DFT results

| compound | symmetry | case | observed | functional | remark | surface energy [J/m²] |
|---|---|---|---|---|---|---|
| Ru2Si | Pnma | (001) surface, 14.8 Å film | - | DFT (PBEsol) | - | 2.69 |
| N₄NbTi₃ | P4/mmm | (1 1 0) facet, thickness t = 6.5 Å | - | DFT (PBEsol) | doubtful: it includes the strain energy of another functional's geometry | 1.60 |
| Cs₂CuNbSe₄ | Fddd | (1 0 0) facet, thickness t = 5.7 Å | - | SevenNet-l3i5+D3(BJ) (machine-learned potential) | - | 0.76 |
| CdGa4As4Se | R3m | (11-20) surface, 6.2 Å film | - | DFT (PBE) | - | 0.51 |
| Co2GeSi | P21 | (001) surface, 4.6 Å film | - | DFT (PBEsol) | doubtful: it includes the strain energy of another functional's geometry | 2.15 |
| Cr | Im3̄m | (1 1 0) facet, thickness t = 10.1 Å | Cr (bcc, Im-3m): mean surface energy 2.2 J/m² | MACE-MPA-0 (machine-learned potential) | - | 3.07 |
| AgAl₅ | C2/m | (1 0 0) facet, thickness t = 7.1 Å | - | r2SCAN meta-GGA | doubtful: it includes the strain energy of another functional's geometry | 0.92 |
| ordered Ga₀.₅Al₀.₅N | P4/mmm | (1 1 0) facet, thickness t = 8.3 Å | - | DFT (PBEsol) | - | 1.24 |
| NaCl-type AlAs | - | (0 0 1) facet, thickness t = 7.9 Å | - | DFT (PBE) | doubtful: it includes the strain energy of another functional's geometry | 0.47 |
| As₂Ga₂In₃P₃ | Cm | (0 1 0) facet, thickness t = 4.1 Å | - | r2SCAN meta-GGA | doubtful: it includes the strain energy of another functional's geometry | 0.54 |
| MnMo | Cmmm | (0 1 0) facet, thickness t = 16.9 Å | - | DFT (PBEsol) | doubtful | 2.93 |
| Zr2TaC3 | P-3m1 | (10-10) surface, 8.4 Å film | - | DFT (PBEsol) | - | 3.65 |